Calculated properties

Co4Pt (Immm, #71), using the Co4Ni cell parameters; r²SCAN; electronic density of states near the Fermi level (within about 0.2 eV): 0.826 states/eV per atom; spin polarization near the Fermi level: -68.24 %; maximum local spin moment: 1.921 μ_B
NbVC (P4/nmm, #129); optB86b-vdW; electronic density of states near the Fermi level (within about 0.2 eV): 0.442 states/eV per atom
NiAs-type SnCu, ε_biax = -1.2% in the (10-10) plane; TM; electronic density of states near the Fermi level (within about 0.2 eV): 0.319 states/eV per atom; average Fermi velocity: 11.49 10⁵ m/s; E_strain: 1.836 meV per atom; direction-averaged in-plane stress σ_ip (positive for tension): -1.416 GPa
Hf4ZrCu (P4/mmm); rev-vdW-DF2; electronic density of states near the Fermi level (within about 0.2 eV): 1.066 states/eV per atom
Zr2Cu3In2 (R-3m, #166); DFT-LDA; electronic density of states near the Fermi level (within about 0.2 eV): 0.635 states/eV per atom
RhGeO4 (Cmmm), +1% uniaxial strain along [010]; HSE; electronic density of states near the Fermi level (within about 0.2 eV): 0.323 states/eV per atom; E_strain: 1.661 meV per atom; uniaxial stress σ (positive in tension): 5.453 GPa
Ag5Cu3 (P4/mmm, #123), under uniaxial strain of +1.5% in the [110] direction; GGA-PBEsol; electronic density of states near the Fermi level (within about 0.2 eV): 0.279 states/eV per atom; E_strain: 0.665 meV per atom; uniaxial stress σ (positive in tension): 0.855 GPa
Mn6N (P-31m, #162); r2SCAN+rVV10; electronic density of states near the Fermi level (within about 0.2 eV): 1.033 states/eV per atom